## a-Al0.65Si0.35O1.26N0.28
r2SCAN+rVV10 results
remark: a learned potential made the glass; this method failed its lab check; its conductivities tend to be low
vibrational thermal conductivity at 100 K in the Allen–Feldman model: 0.503 W/(m·K)
vibrational thermal conductivity at 150 K in the Allen–Feldman model: 0.786 W/(m·K)
vibrational thermal conductivity at 200 K in the Allen–Feldman model: 1.00 W/(m·K)
vibrational thermal conductivity at 250 K in the Allen–Feldman model: 1.16 W/(m·K)
vibrational thermal conductivity at 400 K in the Allen–Feldman model: 1.44 W/(m·K)
vibrational thermal conductivity at 500 K in the Allen–Feldman model: 1.53 W/(m·K)

## a-(TiO2)0.74(HfO2)0.19(BaO)0.07
r2SCAN+rVV10 results
remark: a learned potential made the glass; this method failed its lab check; its conductivities tend to be low
vibrational thermal conductivity at 100 K in the Allen–Feldman model: 0.422 W/(m·K)
vibrational thermal conductivity at 150 K in the Allen–Feldman model: 0.621 W/(m·K)
vibrational thermal conductivity at 200 K in the Allen–Feldman model: 0.773 W/(m·K)
vibrational thermal conductivity at 250 K in the Allen–Feldman model: 0.884 W/(m·K)
vibrational thermal conductivity at 400 K in the Allen–Feldman model: 1.07 W/(m·K)
vibrational thermal conductivity at 500 K in the Allen–Feldman model: 1.13 W/(m·K)